Simulation summary

Task: estimate the r²SCAN result for the (11-20) surface plane of zirconium titanium carbide ZrTiC$_{2}$ [#166] (9.5 Å thick layer).
Answer: density of states within about 0.2 eV of the Fermi energy 0.253 states/eV per atom

Q: What does mBEEF give for the (10-10) surface of MoNi5 [P-62m] (15.1 Å film)?
A: The density of states within about 0.2 eV of the Fermi energy is 1.146 states/eV per atom.